Calculated properties

Within DD-PBE0 on HSE06 geometries, a Ru_Zr center in monoclinic ZrO2 in P21/c (charge -3, spin 1/2, about C1 symmetry, nucleus: Zr with 7 O at 2.12 to 2.30 Å and 1 Ru at 2.68 Å, 2.68 Å from the atom with the most spin) (remark: hardly checked against measurements for such a metal; this charge is never the stable one; the isotropic part is numerically unsure by about 3 MHz; the isotropic part lacks core polarization) is found to have a ⁹¹Zr isotropic hyperfine coupling constant of 0.01 MHz.